Calculated properties

According to r2SCAN, NdH(BH4)2 (Cm, no. 8) (remark: 4f moments left out) has a net moment of 0.00 μB per atom.
At the r²SCAN+rVV10 level, ordered BaTe0.5Se1.5 (P1, no. 1) shows a net moment of 0.00 μB per atom.